A scandium-on-silicon substitution complexed with a phosphorus-on-carbon substitution in 4H-SiC (4H polytype, charge +1, spin 1/2, on the quasi-cubic site of C and the quasi-cubic site of Si, about Cs symmetry, nucleus: Si with 4 C at 1.87 to 1.89 Å, 4.48 Å from the atom with the most spin, mean of 2 alike) was studied in PBEsol on HSE06 geometries, where its net spin on the atom (in its Voronoi cell) equals 0.009 electrons.
C on O's site next to Ca on Hf's site in monoclinic HfO2 (space group P21/c) (charge -1, spin 1/2, on the O site with 3 Hf at a mean 2.08 Å, about C1 symmetry, nucleus: Hf with 7 O at 2.04 to 2.23 Å, 3.11 Å from the atom with the most spin) was studied in PBEsol on HSE06 geometries, where its net spin on the atom (in its Voronoi cell) equals 0.012 electrons.
Within PBEsol on HSE06 geometries, Hf on Si's site next to a vacancy of N in β-Si3N4 (space group P63/m) (charge -2, spin 1/2, on the N site with 3 Si at a mean 1.74 Å, about Cs symmetry, nucleus: Si with 4 N at 1.71 to 1.75 Å, 5.2 Å from the atom with the most spin, mean of 2 alike) is found to have a net spin on the atom (in its Voronoi cell) of 0.003 electrons.
Within DFT-HSE06, an yttrium-on-zirconium substitution complexed with a scandium-on-hafnium substitution in ordered Hf0.5Zr0.5O2 (space group Pc, No. 7) (polar orthorhombic phase, Hf and Zr in alternate (001) planes, charge -1, spin 1/2, about C1 symmetry, nucleus: Sc with 7 O at 2.11 to 2.33 Å, part of the defect, 2.12 Å from the atom with the most spin) (remark: this charge is never the stable one) is found to have a net spin on the atom (in its Voronoi cell) of -0.010 electrons, a net s spin on the atom (in its PAW sphere) of -0.002 electrons, a net p spin on the atom (in its PAW sphere) of -0.003 electrons and a net d spin on the atom (in its PAW sphere) of -0.010 electrons.
A fluorine-on-oxygen substitution complexed with an aluminum-on-lanthanum substitution in hexagonal La2O3 (charge 0, spin 1/2, on the O site with 6 La at a mean 2.73 Å, about C1 symmetry, nucleus: La with 7 O at 2.33 to 2.74 Å, 6.68 Å from the atom with the most spin) was studied in DFT-HSE06 (remark: the cell is far too small for this state), where its net spin on the atom (in its Voronoi cell) equals 0.005 electrons, its net d spin on the atom (in its PAW sphere) equals 0.002 electrons and its net f spin on the atom (in its PAW sphere) equals 0.002 electrons.
Within DD-PBE0 on HSE06 geometries, substitutional beryllium in Si (charge -1, spin 1/2, about Cs symmetry, nucleus: Si with 4 Si at 2.36 to 2.37 Å, 2.36 Å from the atom with the most spin, mean of 2 alike) (remark: probably depends on the cell's size) is found to have a net spin on the atom (in its Voronoi cell) of 0.019 electrons.
Within PBEsol on HSE06 geometries, a zinc-on-tin substitution complexed with a fluorine-on-oxygen substitution in rutile SnO2 (charge 0, spin 1/2, about Cs symmetry, nucleus: Sn with 6 O at 2.01 to 2.08 Å, 4.71 Å from the atom with the most spin) is found to have a net spin on the atom (in its Voronoi cell) of -0.001 electrons.
Within DD-PBE0 on HSE06 geometries, a niobium-on-zirconium substitution complexed with a magnesium-on-zirconium substitution in monoclinic ZrO2 (charge -2, spin 1/2, about C1 symmetry, nucleus: Zr with 7 O at 2.06 to 2.28 Å, 3.44 Å from the atom with the most spin) is found to have a net spin on the atom (in its Voronoi cell) of 0.008 electrons.